Calculated properties

[B2GP-PLYP-D3(BJ)//ωB97X-D3(BJ)] gas-phase ion-pair formation e⁻ + SiMe3(hfac) → SiMe2(hfac)⁺ + CH3⁻ + e⁻, hfac: hexafluoroacetylacetonato (remark: not checked against measurements): thermochemical threshold E_th(0 K) = 8.57 eV